free-standing TiO<sub>2</sub> in the rutile structure (P42/mnm, (100) slab, thickness = 6 cation layers) (double-sided adsorption, 3 HF per side per (2×2) cell of 54 Å²) was studied in PBEsol on r2SCAN+rVV10 geometries (remark: not checked against measurements), where its γ<sub>surf</sub> (mean of both faces, relative to the crystal and free HF at 0 K) equals -0.32 J/m² and its average adsorption energy E<sub>ads</sub> per HF molecule, referenced to the clean slab (negative if favourable) equals -1.277 eV. Within ωB97M-V//ωB97X-D3(BJ), the unimolecular gas-phase decomposition of TaF(NH<sub>2</sub>) to TaF + NH<sub>2</sub> (remark: not checked against measurements; a ground state's spin is unsure) is found to have a bond strength (BDE, 0 K) of 4.49 eV. A nitrogen-on-silicon antisite defect in beta-Si<sub>3</sub>N<sub>4</sub> (N↑ − N↓ equivalent to 1 μB at q = 0 and 0 μB at q = -1, higher-lying local minimum at q = -1) was studied in DD-r2SCAN + one-dimensional multiphonon theory with HSE06 coupling (remark: from an extrapolated curve; other routes probably dominate; depends on where the coupling is taken; such values missed their lab check badly, and real capture can be far faster), where its hole capture cross section by direct multiphonon emission at 300 K for the defect in charge state -1 equals 1.7e-22 cm². Within r2SCAN + T-matrix and Boltzmann transport, a vacancy on Be's site in wurtzite BeO (P63mc) (charge -2, no free-carrier scattering, 1e20 defects/cm³, averaged over directions) (remark: this method missed its lab check on dopants that give free carriers; the defect's scattering is probably a little low; a lower structure may have been missed; this charge state may not be the stable one) is found to have a reduction in lattice thermal conductivity at 300 K of 50 % and an increase in thermal resistivity at 300 K of 2.8 m K/kW. a pair of neutral Sc and Zr atoms in vacuum (lowest electronic state found, unrestricted calculation) was studied in scalar-relativistic r2SCAN, where its 2M_S at R = 0.25 Å equals 1, its 2M_S at R = 0.3 Å equals 5, its 2M_S at R = 0.35 Å equals 3, its 2M_S at R = 0.4 Å equals 3, its 2M_S at R = 0.45 Å equals 3 and its 2M_S at R = 0.5 Å equals 1. The reaction SiCl2(g) + H* → SiHCl2* (insertion in a surface bond) at a surface Si atom on H-covered Si(001)-2×1, with one P atom just under the site (2.36 nm² cell) was studied in RPBE//r2SCAN+rVV10 (remark: not checked against measurements), where its adsorption energy before reaction (negative if bound) equals 0.33 eV. Within B3LYP-D4/C-PCM with no outer waters, C<sub>3</sub>H<sub>5</sub>NO<sub>2</sub>S(2−) (solvent: water) (singlet; ligand, in any protonation state: L-cysteinate) is found to have a maximum harmonic frequency ω<sub>max</sub> of 3515 cm⁻¹. Within r2SCAN, Mg-doped GaN (P63mc, 2.78% of Ga sites substituted, 1.2×10²¹ cm⁻³) (periodically repeated neutral dopants, lattice constants fixed at the undoped r2SCAN values) (remark: not checked against measurements) is found to have a spin-orbit-induced change in the band-filling energy E<sub>v</sub> − E<sub>F</sub> of the undoped host at equivalent rigid-band hole doping of 0.002 eV. the gas-phase dissociative electron attachment e⁻ + WF5(OiPr) → WF5 + OiPr⁻ was studied in ωB97M-V//ωB97X-D3(BJ) (remark: not checked against measurements), where its E<sub>th</sub> (thermochemical, 0 K) equals 2.14 eV. Within PBE0-D3(BJ)//ωB97X-D3(BJ), the gas-phase dissociation As(tBu)Cl2 → As(tBu)Cl + Cl (remark: not checked against measurements) is found to have a bond strength (BDE, 0 K) of 3.35 eV. Within optB88-vdW//rev-vdW-DF2, the SiH<sub>2</sub>N(C(CH<sub>3</sub>)(NCH<sub>3</sub>))(CH<sub>3</sub>) adsorbate on the Ni(111) slab (remark: the same calculation in rev-vdW-DF2 missed its lab check) is found to have a formation energy (gas-phase reference states: CH<sub>4</sub>, NH<sub>3</sub>, SiH<sub>4</sub>, H<sub>2</sub>) of 1.70 eV. the gas-phase ligand exchange Ir(acac)(CO)2 + Si2H6 → IrH(CO)2 + CH3C(O)CHC(CH3)OSiH2SiH3 (acac: acetylacetonate) was studied in r2SCAN-D4//ωB97X-D3(BJ) (remark: not checked against measurements), where its ΔH<sub>TS</sub> (298 K, singlet, step 2 of 2, vs. separated reactants) equals 92.3 kJ mol⁻¹. Within r2SCAN on r2SCAN+rVV10 geometries, the reaction Hf-O + H2 → Hf-H + H-O of one molecule with one Hf-O bond in amorphous HfO<sub>2</sub> network (breaking one 2.35 Å bond, chosen for its low saddle-point energy, between an attacked Hf with 6 O ligands and a leaving O linking 3 Hf at 101° and 139° to the bond) (remark: the same calculation in r2SCAN+rVV10 missed its lab check on reaction energies; a learned potential made the glass; other bonds change too; the search is unsure in glasses with a metal) is found to have a reaction energy ΔE referenced to the isolated molecule and the bare glass, negative if favorable of 0.52 eV. Within RPBE at r2SCAN's lattice, silicon at the hafnium position in HfZrO<sub>4</sub> (Pc, #7) (polar orthorhombic phase, Hf and Zr in alternate (001) planes, charge 0, C1 symmetry, local vibrational mode: the 3rd highest of 3, mostly of atoms other than the defect's Si) (remark: its lab check passed, but had no case like this; the structure may be metastable in r2SCAN) is found to have a ν<sub>harm</sub> of 831 cm⁻¹. Within RPBE + transition-state theory with a kT/h prefactor, V_O defect in the interface region of a-Al<sub>2</sub>O<sub>3</sub> on a-SiO<sub>2</sub> (1.2 Å into the amorphous Al2O3 from interface 1, total charge 0, reaction: the O vacancy + H2 → 2 H on its cations) (remark: one path at one site in one model; not checked against measurements) is found to have a log10(k<sub>forward</sub> [s⁻¹]), ZPE included, at 125 °C of 7.9, a log10(k<sub>forward</sub> [s⁻¹]), ZPE included, at 400 °C of 10.2, a log10 of the ZPE-corrected reverse rate constant in s⁻¹ at 125 °C of -19.9 and a log10 of the ZPE-corrected reverse rate constant in s⁻¹ at 400 °C of -6.3. the reaction CO* → C* + O* on Si-terminated IrSi(011) (axes b < a < c) was studied in harmonic transition-state theory on RPBE//rev-vdW-DF2, where its 200 °C forward rate constant, log10(k/s⁻¹) equals -13.2, its 300 °C forward rate constant, log10(k/s⁻¹) equals -8.7, its 400 °C forward rate constant, log10(k/s⁻¹) equals -5.5, its log10 of the reverse rate coefficient in s⁻¹ per surface site at 300 °C, for unit coverages of the reacting species equals 8.5 and its log10 of the reaction probability per gas-surface collision at 300 °C equals -16.1. Within RPBE//rev-vdW-DF2, BHCl2 adsorbed on Rh(111) (remark: the same calculation in rev-vdW-DF2 missed its lab check on binding energies) is found to have an adsorption free energy in the harmonic approximation at 200 °C and 10 Pa of 0.56 eV, an adsorption free energy in the harmonic approximation at 300 °C and 10 Pa of 0.82 eV and an adsorption free energy in the harmonic approximation at 400 °C and 10 Pa of 1.07 eV. La2RhSi3 (P6/mmm) (r2SCAN structure) was studied in r2SCAN, where its Fermi velocity averaged over the Fermi surface equals 4.48 ×10⁵ m/s. Within HSE06 on r2SCAN+rVV10 geometries, Hf<sub>0.5</sub>Zr<sub>0.5</sub>O<sub>2</sub>:Ti (3.12 cat%) in the monoclinic P21/c phase (zero stress, one Zr<sub>16</sub>Hf<sub>15</sub>TiO<sub>64</sub> special quasirandom structure (SQS)) (remark: not checked against measurements) is found to have a calculated energy gap (counting any defect levels) of 4.67 eV. MoCl5 adsorbed on a full inhibitor layer of HCOOH (bound by HCOOH → CHO2* + ½ H2; 5.6 per nm²) on clean TiN(100) surface (1.78 nm² periodic slab model) was studied in transition-state theory on r2SCAN+rVV10 (remark: not checked against measurements; each molecule is taken to wait as the bound ion; the adsorbed precursor is ionized, so this holds only at about one per cell; with estimated vibrations), where its molecular desorption activation energy from the local Arrhenius slope at 400 °C equals 1.43 eV, its log10 of the frequency factor for molecular desorption in s⁻¹ at 400 °C equals 16.8, its log10 of the first-order rate constant for molecular desorption in s⁻¹ at 250 °C equals 3.0, its log10 of the first-order rate constant for molecular desorption in s⁻¹ at 400 °C equals 6.1 and its log10 of the first-order rate constant for molecular desorption in s⁻¹ at 550 °C equals 8.1. Within rev-vdW-DF2, the reaction Co(cyclo[C(CHCH3)CHCHCHCH])(EtCp)* → Co(EtCp)* + cyclo[C(CHCH3)CHCHCHCH]* on Co(0001) (remark: this method puts whole depositions too far uphill) is found to have a Δ<sub>r</sub>E for separately adsorbed species of -0.76 eV. Zn substituting for In at the (111) coherent twin boundary in InAs (F-43m, #216) (ortho-twin, in the -1 charge state) was studied in HSE06 on r2SCAN geometries (remark: not checked against measurements), where its dopant segregation energy at the site closest to the fault plane, taken from the side of the polar fault with the lower dopant energy, negative values meaning segregation is favored equals 0.016 eV and its dopant segregation energy at the most favorable site near the fault, taken from the side of the polar fault with the lower dopant energy, negative values meaning segregation is favored equals -0.001 eV. Within r2SCAN ΔSCF on HSE06 geometries, an O atom (bonded to 1 Si at 1.65 Å and 2 Hf at 2.11 to 2.37 Å; 1.6 Å from the defect's centre; 0.1 Å into the amorphous SiO2 from the interface) at an O vacancy with added 2 H (charge +2; 0.1 Å into the monoclinic HfO2 from the interface) in a stack of monoclinic HfO<sub>2</sub>(001) slab supported on non-crystalline SiO<sub>2</sub> (remark: atoms' shifts narrowly missed their lab check; one small model of the interface) is found to have an O 1s binding energy shift with respect to the same atom without the defect of 0.96 eV. the Ti atom adsorbed on Si-terminated C54-TiSi<sub>2</sub>(111) (top atoms shifted to the lowest form found in the cut's own cell, with a the shortest axis and c the longest) was studied in r2SCAN (remark: this method missed its lab check on pure metals' adatoms; a lower path may exist; the path runs obliquely to this direction), where its migration energy barrier in the [-110] direction equals 1.59 eV, its Arrhenius activation energy for diffusion (formation + migration) in direction [-110], stoichiometric material at 300 °C equals 2.31 eV, its migration energy perpendicular to [-110] equals 1.59 eV and its activation energy for diffusion perpendicular to [-110] (formation + migration), stoichiometric crystal at 300 °C equals 2.31 eV.